Co2Ga3Ir (No. 123), at p = 3 GPa by DFT (PBEsol) → magnetization M 0.1 μB per atom